Ti₂WNi in Fm3̄m, No. 225, +1% uniaxial strain along [001] by r2SCAN => electronic DOS in a window of about ±0.2 eV centered on the Fermi energy 0.446 states/eV per atom, avg. Fermi velocity vF 3.194 10⁵ m/s, strain energy per atom 1.027 meV/atom, σ_uniaxial (tensile > 0) 2.255 GPa
Mo₈Pd in I4/mmm, No. 139 by SG4 => electronic DOS in a window of about ±0.2 eV centered on the Fermi energy 0.960 states/eV per atom